Simulation summary

Compound & Case & Theory & Remark & Core-level Mo 3d5/2 binding energy (from the Fermi level, calibrated to one measured line) [eV] & Core-level Mo 3d5/2 binding-energy shift (relative to the substrate's own line) [eV] \\
\hline
clean Mo(110) & surface Mo atom (bonded to 10 Mo, and to 3 C of the adsorbate; 0.1 Å above the adsorbate-free surface's top heavy atom) beside intact adsorbed acetylacetone (enol), coverage 0.89 per nm² & PBEsol ΔSCF on r2SCAN+rVV10 geometries & its lab check passed, but had no case like this & 227.79 & -0.10 \\